First-principles data

| formula | symmetry | case | method | computed band gap [eV] | observed |
|---|---|---|---|---|---|
| NaZn<sub>4</sub>Bi<sub>2</sub> | R-3m | - | PBE | 0.0 | - |
| thallium lead triiodide | Pm-3m | in the CsPbI<sub>3</sub> lattice | PBE0 | 2.7 | unstrained TlPbI3 (perovskite-like): band gap = 2.3 eV |
| GaAl<sub>3</sub>As<sub>4</sub> | Amm2 | -3% axial strain in the [100] direction | HSE06@PBE | 1.8 | unstrained Ga0.25Al0.75As (alloy, F-43m): band gap = 2.0 eV (300 K, indirect, Schottky barrier photoresponse) |
| osmium(VIII) oxide | C2/c | - | LDA | 3.2 | - |
| GaAlAs<sub>2</sub> | F-43m | - | PBE0@PBE | 2.3 | - |
| In2SeS | - | sheet, +1.5% biaxial strain in its plane | HSE06@PBE | 2.0 | - |
| Ge<sub>2</sub>SiN<sub>4</sub> | Cc | - | PBEsol | 2.3 | - |
| Sr<sub>2</sub>ZrSnO<sub>6</sub> | Fm-3m | - | HSE06@PBE | 6.0 | - |
| Sn<sub>2</sub>Ge<sub>3</sub>Si<sub>3</sub> | Cm | +1.2% axial strain in the [100] direction | LDA | 0.0 | - |
| GeSi<sub>7</sub> | P-43m | -1% axial strain in the [111] direction | LDA | 0.2 | - |
| ZrTiSeS<sub>3</sub>O<sub>2</sub> | - | nanosheet, +4% in-plane biaxial strain | PBEsol | 1.0 | - |
| InGaAlN3 | Cm | -1.2% biaxial strain in the (010) plane | PBE | 1.3 | - |